Calculated properties

Crystal  Space group  Theory  Result
Dy3Ni6Al2  Im-3m  DFT-r2SCAN  states at the Fermi level per eV per atom of its element (Dy 5d) 0.67; states at the Fermi level per eV per atom of its element (Ni 3d) 0.35; states at the Fermi level per eV per atom of its element (Al 3p) 0.54
orthorhombic KTlAsSe3  Pmmn  r2SCAN+rVV10  states at the Fermi level per eV per atom of its element (Tl 6s) 0.024; states at the Fermi level per eV per atom of its element (Tl 6p) 0.016; states at the Fermi level per eV per atom of its element (As 4s) 0.053; states at the Fermi level per eV per atom of its element (As 4p) 0.076; states at the Fermi level per eV per atom of its element (Se 4p) 0.088
tetragonal BaPd4Si4  I4/m  DFT-r2SCAN  states at the Fermi level per eV per atom of its element (Ba 5d) 0.57; states at the Fermi level per eV per atom of its element (Pd 4d) 0.053; states at the Fermi level per eV per atom of its element (Si 3p) 0.12
tetragonal Y2Cu2Au  P4/mbm  DFT-r2SCAN  states at the Fermi level per eV per atom of its element (Y 4d) 1.22; states at the Fermi level per eV per atom of its element (Cu 3d) 0.079; states at the Fermi level per eV per atom of its element (Au 5d) 0.057
orthorhombic YFe2GaC  Cmcm  DFT-r2SCAN  states at the Fermi level per eV per atom of its element (Y 4d) 0.31; states at the Fermi level per eV per atom of its element (Fe 3d) 0.60; states at the Fermi level per eV per atom of its element (Ga 4s) 0.018; states at the Fermi level per eV per atom of its element (Ga 4p) 0.28; states at the Fermi level per eV per atom of its element (C 2p) 0.19
monoclinic Y4Zr2In3N3  C2/c  DFT-r2SCAN  states at the Fermi level per eV per atom of its element (Y 4d) 0.55; states at the Fermi level per eV per atom of its element (Zr 4d) 0.80; states at the Fermi level per eV per atom of its element (In 5s) 0.034; states at the Fermi level per eV per atom of its element (In 5p) 0.34; states at the Fermi level per eV per atom of its element (N 2p) 0.072
tetragonal Zr4CoAg  P4/mcc  DFT-r2SCAN  states at the Fermi level per eV per atom of its element (Zr 4d) 1.05; states at the Fermi level per eV per atom of its element (Co 3d) 0.71; states at the Fermi level per eV per atom of its element (Ag 4d) 0.060
Mn3Ru  Immm  DFT-r2SCAN  states at the Fermi level per eV per atom of its element (Mn 3d) 0.32; states at the Fermi level per eV per atom of its element (Ru 4d) 0.48
hexagonal Zr5Nb  P-62m  DFT-r2SCAN  states at the Fermi level per eV per atom of its element (Zr 4d) 1.14; states at the Fermi level per eV per atom of its element (Nb 4d) 1.40
tetragonal La2Cu3InAl4  P-4m2  DFT-r2SCAN  states at the Fermi level per eV per atom of its element (La 5d) 0.79; states at the Fermi level per eV per atom of its element (La 4f) 0.066; states at the Fermi level per eV per atom of its element (Cu 3d) 0.098; states at the Fermi level per eV per atom of its element (In 5s) 0.018; states at the Fermi level per eV per atom of its element (In 5p) 0.22; states at the Fermi level per eV per atom of its element (Al 3p) 0.32
VNiAl  Cmcm  DFT-r2SCAN  states at the Fermi level per eV per atom of its element (V 3d) 1.24; states at the Fermi level per eV per atom of its element (Ni 3d) 0.78; states at the Fermi level per eV per atom of its element (Al 3p) 0.30
tetragonal Pd2PtBi  P4/mmm  DFT-r2SCAN  states at the Fermi level per eV per atom of its element (Pd 4d) 0.69; states at the Fermi level per eV per atom of its element (Pt 5d) 0.61; states at the Fermi level per eV per atom of its element (Bi 6s) 0.11; states at the Fermi level per eV per atom of its element (Bi 6p) 0.86
tetragonal Ti2Ni2Sn  P4/mbm  DFT-r2SCAN  states at the Fermi level per eV per atom of its element (Ti 3d) 0.80; states at the Fermi level per eV per atom of its element (Ni 3d) 0.34; states at the Fermi level per eV per atom of its element (Sn 5s) 0.016; states at the Fermi level per eV per atom of its element (Sn 5p) 0.15
ScCo6Ge6  Imm2  DFT-r2SCAN  states at the Fermi level per eV per atom of its element (Sc 3d) 0.33; states at the Fermi level per eV per atom of its element (Co 3d) 0.45; states at the Fermi level per eV per atom of its element (Ge 4s) 0.012; states at the Fermi level per eV per atom of its element (Ge 4p) 0.13
monoclinic Rh4PdPt3  C2/m  DFT-r2SCAN  states at the Fermi level per eV per atom of its element (Rh 4d) 1.80; states at the Fermi level per eV per atom of its element (Pd 4d) 1.29; states at the Fermi level per eV per atom of its element (Pt 5d) 1.43
trigonal Y2Pd3PtIn2  P3m1  DFT-r2SCAN  states at the Fermi level per eV per atom of its element (Y 4d) 0.70; states at the Fermi level per eV per atom of its element (Pd 4d) 0.18; states at the Fermi level per eV per atom of its element (Pt 5d) 0.21; states at the Fermi level per eV per atom of its element (In 5s) 0.049; states at the Fermi level per eV per atom of its element (In 5p) 0.84